Computed values

SiO2 (No. 182), neutral Cu_{i} center, 36-atom cell / HSEsol / computed gap between filled and empty levels 1.459 eV / net spin moment of the cell 1 μB / largest spin moment on one atom 0.416 μB
Mo2S2SeTe (No. 8), freestanding sheet, 2 layers / PBE+D3(BJ) / hole mass (harmonic mean over directions) 1.406 m_e
(1 0 0) TiWO5 surface (No. 31), 3.8 Å film / HSE03 / electron affinity 3.90 eV
(1 0 0) GaScO3 surface (No. 12), 12.7 Å film / DFT (r2SCAN) / electron affinity 2.80 eV
FeCoB2 (No. 26) / DFT (PBEsol) / density of states within about 0.2 eV of the Fermi level 0.563 states/eV per atom / spin polarisation near the Fermi level -63.40 % / largest spin moment on one atom 1.165 μB
CuPd5P2As2 (No. 42) / DFT (PBEsol) / volume 17.4 Å³ per atom
(0 1 0) Sb4Se3Te3 surface (No. 12), 8.3 Å film / PBEsol+D3 / ionization potential 4.76 eV
(11-20) rosiaite-type CaSb2O6 surface, 10.5 Å film / HSE06@PBE / computed smallest direct gap 3.571 eV
(1 0 0) NbW2Mo3 surface (No. 12), 4.7 Å film / DFT (r2SCAN) / work function 4.00 eV
CSi7 (P-4m2), neutral Si-on-C antisite, 32-atom cell, C-rich / DFT (PBEsol) / formation energy -1.73 eV
(0 1 0) HfZrO4 surface (No. 7), 15.1 Å film / PBE+rVV10L / computed smallest direct gap 3.536 eV
K3TaNb2O9 (No. 8), N_{O} center (site 6 of 6), 5.56% N / SCAN / net spin moment of the cell 1 μB / largest spin moment on one atom 0.547 μB